DFT results

Formula & Symmetry & Case & Method & Remark & Principal component of A(¹⁴N) with the smallest absolute value [MHz] & Intermediate-magnitude principal value of the ¹⁴N hyperfine tensor [MHz] & A(¹⁴N) principal value (largest in magnitude) [MHz] & Core-polarization contribution to the ¹⁴N isotropic hyperfine coupling constant [MHz] \\
\hline
β-silicon nitride & - & C_{Si}-C_{Si} associate, charge +1, spin 1/2, about Cs symmetry, nucleus: N with 1 C at 1.53 Å and 2 Si at 1.76 to 1.77 Å, 2.41 Å from the atom with the most spin, mean of 2 alike & hybrid DFT (HSE06) & - & 8.05 & 8.20 & 14.9 & -1.81 \\
wurtzite aluminum nitride & P6_3mc & point defect N_{Al}, charge -3, spin 1/2, about C1 symmetry, nucleus: N with 1 N at 1.34 Å and 2 Al at 1.81 Å, 1.34 Å from the atom with the most spin & hybrid DFT (HSE06) & - & -8.06 & -8.39 & 54.8 & -20.4 \\
sinoite (disilicon dinitride oxide) & - & point defect Zn_{Si}, charge -1, spin 1/2, about C1 symmetry, nucleus: N with 2 Si at 1.73 Å and 1 Zn at 2.03 Å, with the most spin & hybrid DFT (HSE06) & - & -11.4 & -12.0 & 99.4 & -36.6 \\
hexagonal gallium(III) nitride & - & point defect F_{N}, charge +1, spin 1/2, about Cs symmetry, nucleus: N with 4 Ga at 1.94 to 1.95 Å, 1.95 Å from the atom with the most spin & hybrid DFT (HSE06) & this charge is never the stable one & 28.2 & 28.5 & 38.1 & -2.67 \\